Calculated properties

InGaZnO4 (amorphous), In atom (neighbours O at 2.04, 2.11 and 2.12 Å; H at 1.71 Å; nearest metal In at 3.23 Å; 1.71 Å from the defect) at an O vacancy holding one H (charge -1; as H on metal; the missing O was bonded to 3 In and 1 Zn; nearest metals Zn at 1.6 Å, In at 1.9 Å, In at 2.4 Å, In at 2.4 Å and Ga at 3.5 Å) by LAK on r²SCAN geometries (remark: such values missed their lab check, which had only other elements; a learned potential made the glass; metals trap two of the electrons, and in HSE06 such forms are almost never as stable as charge +1) -> quadrupole coupling constant C_Q of ¹¹⁵In -399 MHz, EFG tensor asymmetry 0.63